| crystal | system | theory | remark | result |
|---|---|---|---|---|
| antipolar orthorhombic (Pbca) HfO2 with Al on 6.25% of the cation sites and V on 6.25% of the cation sites | stress-free, one quasi-random Hf28Al2V2O64 cell | PBEsol | not checked against measurements | theoretical E_gap (counting any defect levels) 1.69 eV |
| (Zn, F)-codoped TiO2 in the α-PbO2 structure (1 Zn_Ti + 2 F_O in 16 f.u.) | most stable configuration found, fully relaxed cell, C2 symmetry | HSE06 on r2SCAN+rVV10 geometries | not checked against measurements; the α-PbO2-type cell's phonons weren't tested | theoretical E_gap 4.27 eV |
| wurtzite AlN with Ga on 16.7% of the cation sites and Lu on 16.7% of the cation sites | stress-free, one quasi-random Al32Ga8Lu8N48 cell, lowest unconstrained path found for polarization reversal in 48 formula units | HSE06 on r2SCAN+rVV10 geometries | - | theoretical E_gap (at the transition state) 3.98 eV |
| Mg-Hf co-doped h-BN-like Al0.67Sc0.33N (4.17% Mg, 4.17% Hf of cation sites), constrained to be planar | cell and ions relaxed to zero stress, single Al28Sc16Hf2Mg2N48 SQS cell | PBEsol | the same calculation in HSE06 missed its lab check | theoretical E_gap (counting any defect levels) 1.36 eV |
| layered hexagonal (held flat) AlN with Zn on 16.7% of the cation sites and Hf on 16.7% of the cation sites | clamped to the wurtzite phase's (0001) plane at -1% biaxial strain, one quasi-random Al32Zn8Hf8N48 cell | HSE06 on r2SCAN+rVV10 geometries | this method missed its lab check | theoretical E_gap (counting any defect levels) 2.29 eV |
| t-ZrO2 (P42/nmc) | epitaxially strained to the (011) plane of the polar phase at 0% biaxial strain, in its own lowest-energy orientation | r2SCAN | not checked against measurements | theoretical E_gap 4.65 eV |
| Be/Ge co-doped rocksalt AlN with 12.5% Be and 12.5% Ge on the cation sites | cell and ions relaxed to zero stress, single Al36Be6Ge6N48 SQS cell | r2SCAN | the same calculation in HSE06 missed its lab check | theoretical E_gap (counting any defect levels) 3.26 eV |
| polar orthorhombic (Pca21) ZrO2 with Sn on 6.25% of the cation sites | (111) film at -2% biaxial strain, one quasi-random Zr30Sn2O64 cell | LDA | not checked against measurements | theoretical E_gap (counting any defect levels) 3.71 eV |